Computed values

We ran optB88-vdW//rev-vdW-DF2 on the reaction Ru(C6H6)(chd)* → Ru(chd)* + C6H6* on Ru(10-15) precovered with 5.9 CO per nm² (1.69 nm² cell, chd: 1,3-cyclohexadiene) (remark: the same calculation in rev-vdW-DF2 missed its lab check on clean surfaces' barriers; the barrier may be too high, as the path starts above the reactants' lowest state; any barrier to entering the layer is left out) and found that its energy of the transition state relative to the gas-phase reactant is -3.28 eV.
When N2H4* → NH2NH* + H* on Mo(110) precovered with 2.7 N(CH3)2/nm² (supercell area of 1.12 nm²) is calculated with r2SCAN+rVV10//rev-vdW-DF2 (remark: the same calculation in rev-vdW-DF2 missed its lab check on clean surfaces' barriers; any barrier to entering the layer is left out), the energy of the transition state relative to the gas-phase reactant is -1.05 eV.
We ran r2SCAN+rVV10//rev-vdW-DF2 on AlCl3* dissociating to AlCl2* + Cl* on Al/Ni-terminated NiAl(110) at 3.0 Me-amd/nm² (1.64 nm² cell, Me-amd: N,N'-dimethylacetamidinate) (remark: the same calculation in rev-vdW-DF2 missed its lab check on clean surfaces' barriers; any barrier to entering the layer is left out) and found that its energy of the transition state relative to the gas-phase reactant is -1.22 eV.
When the reaction HI* → H* + I* on Rh(111) precovered with 9.9 CO per nm² (1.01 nm² cell) is calculated with RPBE//rev-vdW-DF2 (remark: any barrier to entering the layer is left out), the energy of the transition state relative to the gas-phase reactant is 1.24 eV.
We ran r2SCAN+rVV10//rev-vdW-DF2 on SiH3Cl* → SiH2Cl* + H* on F-precovered, Si-terminated tetragonal MoSi2(112) (16.9 F/nm²) (supercell area of 1.24 nm²) (remark: the same calculation in rev-vdW-DF2 missed its lab check on clean surfaces' barriers; the layer has a lower arrangement that the search missed; the surface itself rearranges; the layer rearranges into a higher form than its reference, and a lower one may exist; may include a further rebuilding of the surface) and found that its energy of the transition state relative to the gas-phase reactant is 1.30 eV.
When the reaction TaCl5* → TaCl4* + Cl* on Si-terminated TaSi2(10-12) precovered with 17.7 Ta per nm² (1.53 nm² cell) is calculated with r2SCAN+rVV10//rev-vdW-DF2 (remark: the same calculation in rev-vdW-DF2 missed its lab check on clean surfaces' barriers; the layer has a lower arrangement that the search missed; the surface itself rearranges), the energy of the transition state relative to the gas-phase reactant is -6.74 eV and the energy of the transition state less that on the clean surface, both relative to the gas is -5.16 eV.
When cleavage of SiH2I2* into SiH2I* + I* on a NbSi2(10-12) slab terminated by Si and pre-covered by 7.8 CH3 per nm² (supercell area of 1.53 nm²) is calculated with optB88-vdW//rev-vdW-DF2 (remark: the same calculation in rev-vdW-DF2 missed its lab check on clean surfaces' barriers; the saddle has no imaginary mode on a rigid slab; the surface itself rearranges; the layer rearranges into a higher form than its reference, and a lower one may exist; may include a further rebuilding of the surface; any barrier to entering the layer is left out; an earlier saddle may be higher), the energy of the transition state relative to the gas-phase reactant is 0.35 eV.
When the reaction Co(tmeda)Cl2* → CoCl2* + tmeda* on Si-terminated CoSi2(111) precovered with 5.4 CH3 per nm² (1.49 nm² cell, tmeda: tetramethylethylenediamine) is calculated with optB88-vdW//rev-vdW-DF2 (remark: the same calculation in rev-vdW-DF2 missed its lab check on clean surfaces' barriers; the surface itself rearranges; any barrier to entering the layer is left out; DFT didn't follow the whole path), the energy of the transition state relative to the gas-phase reactant is -1.23 eV.
We ran rev-vdW-DF2 on the SiH3OC(CH3)(CHC(CH3)(O))* → acac* + SiH3* step on NiSi(010) (Ni/Si termination, axes b < a < c) (acac: acetylacetonate) (remark: this method missed its lab check) and found that its energy of the transition state relative to the gas-phase reactant is -2.39 eV.
When the reaction Ru(acac)2(CO)2* → Ru(CH3C(O)CC(CH3)O)(acac)(CO)2* + H* on Al-terminated RuAl(100) precovered with 4.3 C2H5 per nm² (1.61 nm² cell, acac: acetylacetonate) is calculated with optB88-vdW//rev-vdW-DF2 (remark: the same calculation in rev-vdW-DF2 missed its lab check on clean surfaces' barriers; any barrier to entering the layer is left out), the energy of the transition state relative to the gas-phase reactant is -1.49 eV.
When the reaction Si3H8* → SiH3SiHSiH3* + H* on Si-terminated MnP-type RhSi(011) (axes b < a < c) precovered with 4.4 PF3 per nm² (supercell area of 1.58 nm²) is calculated with optB88-vdW//rev-vdW-DF2 (remark: the same calculation in rev-vdW-DF2 missed its lab check on clean surfaces' barriers), the energy of the transition state relative to the gas-phase reactant is 0.04 eV.
We ran rev-vdW-DF2 on N2H4* → 2 NH2* on CO-precovered Ir(111) (7.8 CO/nm²) (supercell area of 1.03 nm²) (remark: this method missed its lab check on clean surfaces' barriers; the layer rearranges into a higher form than its reference, and a lower one may exist; any barrier to entering the layer is left out; the saddle is mainly another motion than the bond's breaking) and found that its energy of the transition state relative to the gas-phase reactant is -0.78 eV.
When the reaction AlH(CH3)2* → AlH(CH3)* + CH3* on Al/Sc-terminated Al3Sc(111) precovered with 8.6 Cl per nm² (1.16 nm² cell) is calculated with r2SCAN+rVV10//rev-vdW-DF2 (remark: the same calculation in rev-vdW-DF2 missed its lab check on clean surfaces' barriers; any barrier to entering the layer is left out), the energy of the transition state relative to the gas-phase reactant is -0.28 eV.
When the elementary step SiHCl3* → SiCl3* + H* on the Si termination of Mo3Si(110) at 8.9 nm⁻² C precoverage (supercell area of 1.35 nm²) is calculated with r2SCAN+rVV10//rev-vdW-DF2 (remark: the same calculation in rev-vdW-DF2 missed its lab check on clean surfaces' barriers; the surface itself rearranges; may include a further rebuilding of the surface; any barrier to entering the layer is left out), the energy of the transition state relative to the gas-phase reactant is 0.17 eV.
We ran r2SCAN+rVV10//rev-vdW-DF2 on the reaction TiF4* → TiF3* + F* on Si-terminated C54-TiSi2(111) precovered with 17.6 H per nm² (1.36 nm² cell) (remark: the same calculation in rev-vdW-DF2 missed its lab check on clean surfaces' barriers; the layer has a lower arrangement that the search missed; the surface itself rearranges; the layer rearranges into a higher form than its reference, and a lower one may exist; the search may have missed a lower arrangement of the layer; may include a further rebuilding of the surface) and found that its energy of the transition state relative to the gas-phase reactant is 0.57 eV and its energy of the transition state less that on the clean surface, both relative to the gas is 0.69 eV.
When the reaction TiCpCl3* → TiCl3* + (Cp)* on Al-terminated γ-TiAl(110) precovered with 7.3 Cl per nm² (supercell area of 1.37 nm²) is calculated with rev-vdW-DF2 (remark: this method missed its lab check on clean surfaces' barriers; the surface itself rearranges; the program warned about an electronic state; counts from the reactant's rearranged layer; the search may have missed a lower arrangement of the layer; may include a further rebuilding of the surface; the layer is metastable; a lower path may have been missed; only an estimate, as no saddle converged), the energy of the transition state relative to the gas-phase reactant is 1.42 eV.
When the reaction TiI4* → TiI3* + I* on Al-terminated Al3Ti(110) precovered with 17.1 H per nm² (1.4 nm² cell) is calculated with optB88-vdW//rev-vdW-DF2 (remark: the same calculation in rev-vdW-DF2 missed its lab check on clean surfaces' barriers; the search may have missed a lower arrangement of the layer), the energy of the transition state relative to the gas-phase reactant is -1.48 eV and the energy of the transition state less that on the clean surface, both relative to the gas is 0.85 eV.
We ran RPBE//rev-vdW-DF2 on the reaction CoCp(CO)2* → Co(CO)2* + (Cp)* on Co/Si-terminated CoSi(100) precovered with 5.1 I per nm² (1.56 nm² cell) (remark: DFT didn't follow the whole path) and found that its energy of the transition state relative to the gas-phase reactant is 3.50 eV.
We ran optB88-vdW//rev-vdW-DF2 on the surface reaction Si2H6* → SiH3SiH2* + H* on the (110) face of CsCl-type RuSi with mixed Ru–Si termination and 6.2 preadsorbed CO per nm² (supercell area of 0.97 nm²) (remark: the same calculation in rev-vdW-DF2 missed its lab check on clean surfaces' barriers; the saddle has no imaginary mode on a rigid slab; any barrier to entering the layer is left out; the top lies below the separated reactants or products) and found that its energy of the transition state relative to the gas-phase reactant is -0.50 eV.
We ran RPBE//rev-vdW-DF2 on Cl loss from adsorbed CoCl2 to give CoCl* and Cl* on the Al/Co termination of CoAl(110) after preadsorption of 5.5 C2H5/nm² (supercell area of 0.91 nm²) (remark: the saddle has no imaginary mode on a rigid slab; the layer rearranges into a higher form than its reference, and a lower one may exist; the search may have missed a lower arrangement of the layer; the top lies below the separated reactants or products) and found that its energy of the transition state relative to the gas-phase reactant is -0.22 eV.
When the reaction Cu(acac)2* → Cu(acac)* + acac* on Al-terminated θ-CuAl2(001) precovered with 1.6 acac per nm² (1.83 nm² cell, acac: acetylacetonate) is calculated with RPBE//rev-vdW-DF2 (remark: the saddle has no imaginary mode on a rigid slab; the surface itself rearranges; the layer rearranges into a higher form than its reference, and a lower one may exist; the saddle is mainly another motion than the bond's breaking; the top lies below the separated reactants or products), the energy of the transition state relative to the gas-phase reactant is -0.75 eV.